{"formula": "gaseous SiCl3(NCO)", "case": "name: trichloro(isocyanato)silane", "xc": "binary-encounter-Bethe (BEB) theory on Hartree-Fock orbitals with an ωB97M-V threshold", "remark": "this method missed its lab check", "peak total electron-impact ionisation cross-section [Å²]": 14.6}
{"formula": "Rh(acac)(CO)₂* → Rh(acac)(CO)* + CO* step on Rh(211) with 7.9 NH per 100 Å² preadsorbed", "case": "1.78 nm² cell, acac: acetylacetonate", "xc": "r2SCAN+rVV10//rev-vdW-DF2", "remark": "the same calculation in rev-vdW-DF2 missed its lab check on clean surfaces' barriers; the barrier may be too high, as the path starts above the reactants' lowest state; the layer rearranges into a higher form than its reference, and a lower one may exist; the slab's lower magnetic state isn't used; it binds differently on the clean surface", "transition-state destabilization relative to the clean surface, both energies referenced to the gas (positive = less stable) [eV]": 2.74}
{"formula": "one Br atom on free-standing single-layer 1H-MoS₂ bearing one top-face O-for-S substitution", "case": "relaxed site after arrival from above", "xc": "RPBE-D3(0) on r2SCAN+rVV10 geometries", "net spin magnetic moment μs [μB]": 1}
{"formula": "splitting of AlH(CH₃)₂* into AlH(CH₃)* and CH₃* on the aluminum-terminated (110) face of Al₃Ta already carrying 17.9 adsorbed tantalum atoms per square nanometer", "case": "cell cross-section 1.4 nm^2", "xc": "harmonic transition-state theory on RPBE//rev-vdW-DF2", "remark": "an adsorbed state may be short-lived; the barrier may be too high, as the path starts above the reactants' lowest state; further bonds break past the saddle", "log10(k_rev/s⁻¹) at 300 °C, per site at unit coverages": 4.2}
{"formula": "SiO2 on Si(110)", "case": "Si dangling bond (backed by three Si, a centre of the Pb family) with added F near the interface, 0.9 Å into the Si from interface 2", "xc": "r2SCAN meta-GGA", "remark": "one site in one model; the site was built around H, so may be tight; a lower structure may be missing; not checked against measurements", "passivation energy relative to F₂ molecules (negative if exothermic) with the Fermi level at Si midgap [eV]": -4.63, "reaction energy for passivation by HF with release of 1/2 H₂ (EF at Si mid-gap, negative = exothermic) [eV]": -1.81}
{"formula": "amorphous In-Ga-Zn-O (In:Ga:Zn = 2:3:1)", "case": "O atom (neighbours Ga at 1.84 Å (which has 4 O), Ga at 2.06 Å (5 O), In at 2.08 Å (4 O)), pristine, quenched model 7, 1 eV broadening, energies calibrated against the measured ZnO peak", "xc": "LAK with a full core hole on r2SCAN geometries", "remark": "not checked against measurements; a learned potential made the glass", "absolute height of the 1st of 3 peaks in the oxygen K-edge absorption spectrum [Mb]": 0.91, "cross section at the 2nd of 3 maxima in the O K-edge NEXAFS [Mb]": 0.88, "photoabsorption cross-section σ at the 3rd of 3 O K-edge peaks [Mb]": 0.50}
{"formula": "ZnTe (F-43m) with N replacing 3.12% of the Te atoms (5.6×10²⁰ cm⁻³)", "case": "regular array of uncharged dopant atoms, r2SCAN+rVV10-optimized cell of the undoped host, spin-orbit effects omitted", "xc": "TASK on r2SCAN geometries", "remark": "not checked against measurements", "shift of the valence band maximum on doping, referenced to the host atomic cores [eV]": -0.016, "fraction of spectral weight preserved at the valence band edge [%]": 94, "N-projected weight of the valence-band edge [%]": 1.4, "change in CBM energy due to doping, with the host atom cores as reference [eV]": -0.565, "remaining spectral weight at the bottom of the conduction band [%]": 51, "CBM weight on N [%]": 5.8}
{"formula": "an O vacancy near the interface of SiO2 on the polar faces of GaN", "case": "3.0 Å into the amorphous SiO2 from interface 1, the Ga face, (0001), of GaN against SiO2, total charge 0, reaction: among the atoms of Si-Si + a free H atom, a step that breaks Ga-O and forms Si-H", "xc": "HSE06 hybrid DFT", "remark": "one path at one site in one model; a more direct path may be much lower; a doubtful saddle; no saddle lies above both ends; not checked against measurements", "transition-state energy referenced to the bare neutral site and an isolated H atom [eV]": -0.98}
{"formula": "Ga7AlAs8", "sg": "F-43m", "case": "interstitial Ar, an ordered alloy, with the pure elements as reservoirs", "xc": "r2SCAN with HSE06 band edges", "remark": "a lower state may be missing; not checked against measurements", "defect formation energy E^f for a mid-gap Fermi level [eV]": 4.74, "preferred defect charge q with the electron chemical potential at mid-gap [e]": 0.00}
{"formula": "β-Si₃N₄(0001) surface with 6.0 F atoms and 6.0 NH groups per nm²", "case": "etch step (*N)2(*NH)SiF + COF2(g) → (*N)2SiF2 + *NH(COF) (COF2 breaking the Si-N back bond (to *NH)), supercell cross-section 1.50 nm²", "xc": "transition-state theory on HSE06-D3(BJ)//r2SCAN+rVV10 with a ωB97M-V cluster correction", "remark": "r2SCAN+rVV10 missed its lab check on barriers", "decadic logarithm of the barrier-crossing frequency per vacant site in s⁻¹ from the gas at 1 Torr and 25 °C": -43.0, "decadic logarithm of the barrier-crossing frequency per vacant site in s⁻¹ from the gas at 1 Torr and 250 °C": -24.6, "decadic logarithm of the barrier-crossing frequency per vacant site in s⁻¹ from the gas at 1 Torr and 600 °C": -14.7, "log10 of the rate constant in s⁻¹ for reaction from the adsorbed state at 25 °C": -36.5, "log10 of the rate constant in s⁻¹ for reaction from the adsorbed state at 250 °C": -16.5, "log10 of the rate constant in s⁻¹ for reaction from the adsorbed state at 600 °C": -5.9}
{"formula": "bare TiN(100)", "case": "F atom (bonded to Ti of the surface) of the adsorbed product of the step WF6 → WF5* + F*, coverage 0.86 per nm²", "xc": "r2SCAN ΔSCF on r2SCAN+rVV10 geometries", "remark": "its lab check passed, but had no case like this; the program warned about the relaxation's electronic state; the product may have lower forms", "binding energy of the F 1s photoemission line (zero at the Fermi level, calibrated using one measured line) [eV]": 683.91}
{"formula": "hydroxylated anatase TiO₂ (001) facet with 4.7 singly coordinated OH groups per nm²", "case": "O atom (bonded to H and C, and to Ti of the surface) of intact adsorbed EtOH, adsorbed at an areal density of 0.78/nm²", "xc": "r2SCAN ΔSCF on r2SCAN+rVV10 geometries", "remark": "not checked against measurements; the real surface's full reconstruction is left out", "O 1s BE shift relative to O bonded to H and C in gaseous ethyl alcohol [eV]": 0.44, "initial-state part of the O 1s shift (relative to O bonded to H and C in gaseous EtOH) [eV]": 2.38, "final-state (screening) part of the O 1s shift (relative to O bonded to H and C in gaseous EtOH) [eV]": -1.94}
{"formula": "α-quartz SiO2", "sg": "P3221", "case": "Al on Si's site next to interstitial Na, in its lowest form at each charge", "xc": "HSE06 hybrid DFT", "remark": "not checked against measurements", "ΔE^f (q = 0, hydrostatic, ΔV/V0 = -1.5%) [meV]": 81, "ΔE^f (q = 0, hydrostatic, ΔV/V0 = +1.5%) [meV]": -76, "strain-induced shift in formation energy under -2% in-plane biaxial strain on (001), charge state q = 0 [meV]": 260, "strain-induced shift in formation energy under +2% in-plane biaxial strain on (001), charge state q = 0 [meV]": -227, "E_form(ε = -1%) − E_form(ε = 0), uniaxial σ ∥ [100], q = 0, lowest-energy orientation [meV]": 49, "E_form(ε = +1%) − E_form(ε = 0), uniaxial σ ∥ [100], q = 0, lowest-energy orientation [meV]": -82}
{"formula": "prereaction complex for the ligand exchange RhCl(CO)₂(g) + GeH₄(g) → RhH(CO)₂(g) + GeH₃Cl(g)", "case": "in the singlet electronic state", "xc": "PW6B95-D3(BJ)//ωB97X-D3(BJ)", "remark": "not checked against measurements", "ΔH(298 K) relative to separated reactants [kJ mol⁻¹]": -70.0}
{"formula": "tantalum heminitride (Ta₂N)", "sg": "P3̄1m", "case": "vacancy-mediated germanium diffusion, substituting for Ta, as a complex with a vacant Ta site", "xc": "RPBE on r2SCAN geometries", "remark": "not checked against measurements", "vacancy–solute binding energy, positive for attraction [eV]": 1.05}
{"formula": "α-gallium(III) nitride", "case": "complex of a scandium atom occupying a gallium lattice site and a nitrogen vacancy (ScGa–VN), charge +2, spin 1/2, about Cs symmetry, nucleus: Sc with 3 N at 2.02 to 2.05 Å, part of the defect and with the most spin", "xc": "PBEsol on HSE06 geometries", "remark": "transition-metal guests' couplings missed their lab check", "a_iso(⁴⁵Sc) [MHz]": 151, "(A∥ − a_iso)/2 for the ⁴⁵Sc nucleus [MHz]": 17.3}